Simulation summary

1. octamethylcyclotetrasiloxane adsorbed on hydroxylated α-Al2O3(0001), with 15.3 bridging OH per nm², 0.73 intact molecules per nm²: ωB97M-V//r²SCAN+rVV10 (remark: not checked against measurements) adsorption energy, defined as E(adsorbate/surface) − E(surface) − E(free adsorbate) -1.13 eV
2. SiMe3(OMe) adsorbed on hydroxylated monoclinic HfO2(-111), with 2.3 terminal OH and 2.3 bridging OH per nm², 0.76 intact molecules per nm²: RPA+rSE@PBEsol//r²SCAN+rVV10 (remark: not checked against measurements; at best metastable, as a reacted form is lower in r2SCAN+rVV10) adsorption energy, defined as E(adsorbate/surface) − E(surface) − E(free adsorbate) -1.38 eV
3. atomic O adsorbed on α-cristobalite SiO2(101) with 4.9 single silanols per nm², coverage 0.61 per nm²: rev-vdW-DF2//r²SCAN+rVV10 (remark: the same calculation in r2SCAN+rVV10 missed its lab check; at best metastable, as a reacted form is lower in r2SCAN+rVV10; a bond of the surface opens) adsorption energy, defined as E(adsorbate/surface) − E(surface) − E(free adsorbate) -1.52 eV, adsorption energy relative to ½ O2 1.56 eV
4. CH3NH2 adsorbed on Mo(321): optB88-vdW//rev-vdW-DF2 (remark: the same calculation in rev-vdW-DF2 missed its lab check) energy of adsorption (negative = exothermic) -1.39 eV, formation energy taking CH4(g), NH3(g) and H2(g) as reference states -0.36 eV
5. acetylacetone (enol) adsorbed on Si(100)-(2×1), with one NH2 and one H on each dimer, and every NH2 on the same side of the row, coverage 0.85 per nm², intact: ωB97M-V//r²SCAN+rVV10 (remark: not checked against measurements; at best metastable, as a reacted form is lower in r2SCAN+rVV10) adsorption energy, defined as E(adsorbate/surface) − E(surface) − E(free adsorbate) -0.58 eV
6. Ru(chd)(CO)3 adsorbed on Ru(0001) precovered with 10.1 H per nm², 1.59 nm² cell, chd: 1,3-cyclohexadiene: rev-vdW-DF2 (remark: this method missed its lab check on clean surfaces; the search may have missed a lower arrangement of the layer) energy of adsorption (negative = exothermic) -3.13 eV, weakening of adsorption relative to the clean surface (positive if weaker) 0.61 eV